With HSE, we obtain for L12 Fe$_3$Pt in Pm-3m, cubic (ε$_{biax}$ = +1.2% in the (110) plane) (remark: doubtful: the cells may be in different spin or electronic states, so their differences needn't come from the stated change) an energy relative to the unstrained cell of -53.38 meV/atom and a mean in-plane stress, positive in tension of -4.967 GPa.
Calculations on monoclinic La$_4$S$_2$TeSeH$_4$ in C2/m, monoclinic (+1.5% (010) biaxial strain, out-of-plane dimension fixed) with GGA-PBEsol yield an energy relative to the unstrained cell of 4.719 meV/atom and a mean in-plane stress, positive in tension of 2.584 GPa.
With r²SCAN, we obtain for A15 trichromium silicide (-3% (111) biaxial strain, out-of-plane dimension fixed) (remark: doubtful) an energy relative to the unstrained cell of 43.65 meV/atom.
Calculations on monoclinic PbCdSn$_2$Te$_4$ in P2/m, monoclinic (-1.6% [001] uniaxial strain) with GGA-PBEsol yield an energy relative to the unstrained cell of 1.093 meV/atom and a uniaxial stress, positive in tension of -0.704 GPa.
With PET-OMAD-S (machine-learned potential), we obtain for tetragonal InAl$_2$P$_2$As in I-4m2, tetragonal (uniaxial strain ∥ [110]: -3.6%, transverse dimensions constant) an energy relative to the unstrained cell of 9.592 meV/atom and a uniaxial stress, positive in tension of -3.787 GPa.
Calculations on tetragonal AgSc$_2$AsSe$_2$ in I-4m2, tetragonal (+3% [100] uniaxial strain) with r²SCAN yield an energy relative to the unstrained cell of 2.154 meV/atom and a uniaxial stress, positive in tension of 0.811 GPa.
Calculations on tetragonal MgCd$_2$Be$_2$Te$_5$ in I-4m2, tetragonal (shear strain of +3.38% between the [001] and [110] directions) with mBEEF yield an energy relative to the unstrained cell of 2.751 meV/atom and a shear stress of 0.853 GPa.
With rigid-ion Morse (force field), we obtain for MgZnO2 in C2/m (-3% uniaxial strain along [010], other dimensions held) an energy relative to the unstrained cell of 9.115 meV/atom and a uniaxial stress, positive in tension of -10.90 GPa.
Calculations on hexagonal yttria in P-3m1, trigonal (+2.4% (0001) biaxial strain, out-of-plane dimension fixed) with r²SCAN yield an energy relative to the unstrained cell of 18.73 meV/atom and a mean in-plane stress, positive in tension of 8.725 GPa.
Calculations on monoclinic Ag$_2$Ga$_2$S$_3$Te in C2, monoclinic (ε$_{biax}$ = -0.75% in the (010) plane) with PET-OMat-S (machine-learned potential) yield an energy relative to the unstrained cell of 0.447 meV/atom and a mean in-plane stress, positive in tension of -0.416 GPa.
With LAK, we obtain for delafossite silver gallium oxide in R-3m, rhombohedral (ε$_{biax}$ = -1% in the (0001) plane) an energy relative to the unstrained cell of 2.756 meV/atom and a mean in-plane stress, positive in tension of -2.948 GPa.
With r²SCAN, we obtain for cubic zirconium(IV) nitride (+2% (001) biaxial strain, out-of-plane dimension fixed) an energy relative to the unstrained cell of 11.23 meV/atom and a mean in-plane stress, positive in tension of 7.383 GPa.
Calculations on rhombohedral TeSe$_2$ in R-3m, rhombohedral (+1.5% [1-100] uniaxial strain) with r²SCAN+D3(BJ) yield an energy relative to the unstrained cell of 1.319 meV/atom and a uniaxial stress, positive in tension of 1.042 GPa.
Calculations on rhombohedral Sn$_3$GeSi in R3m, rhombohedral (shear strain of +5.4% between the [1-100] and [0001] directions) with GGA-PBEsol yield an energy relative to the unstrained cell of 6.832 meV/atom and a shear stress of 1.371 GPa.
With SG4, we obtain for hexagonal HfCu$_2$ in P6/mmm, hexagonal (ε$_{biax}$ = +0.75% in the (0001) plane) (remark: doubtful) an energy relative to the unstrained cell of 1.357 meV/atom.
Calculations on alpha′-Ag3In in Pm-3m (+0.5% uniaxial strain along [111]) with PET-OMAD-S (machine-learned potential) yield an energy relative to the unstrained cell of 0.104 meV/atom and a uniaxial stress, positive in tension of 0.410 GPa.